{"formula": "C1 Ga1 W2", "sg": "P63/mmc, no. 194", "xc": "RPA@r2SCAN", "formation enthalpy [eV atom⁻¹]": 0.05}